| compound | space group | system | method | remark | magnetic moment [μB/atom] |
|---|---|---|---|---|---|
| Pt3Co3Fe2 | No. 115 | - | DFT (PBEsol) | - | 1.51 |
| NiMnBAs | No. 6 | at p = 6 GPa | DFT (PBEsol) | - | 0.24 |
| VBiPb2O6 | No. 123 | at p = 3 GPa | DFT (r2SCAN) | not the ground state | 0.11 |
| CdMnTe2 | P-3m1 | -3% uniaxial strain along [0001] | DFT (LDA) | - | 1.04 |
| Dy2O2Te | No. 139 | - | MS2 | - | 1.96 |
| ReTiSSe3 | No. 156 | - | DFT (LDA) | - | 0.00 |
| MnS2 | No. 166 | - | rev-vdW-DF2 | - | 0.93 |
| Cr2ZrHf2N5 | No. 139 | - | rSCAN | - | 0.59 |